BaSO4 (Pnma): calculated and measured properties

Poisson's ratio. In the lab it is 0.31 (barite, isotropic polycrystal average). Calculations give 0.384 with PBEsol, 0.346 with vdW-DF3-opt2, 0.339 with BEEF-vdW, 0.363 with PBE0, 0.357 with MS2, 0.341 with r2SCAN+D4, 0.342 with optB86b-vdW, 0.367 with HSE06, 0.353 with rVV10, 0.374 with LDA, 0.346 with r2SCAN, 0.344 with rev-vdW-DF2, 0.362 with LAK and 0.402 with PBE.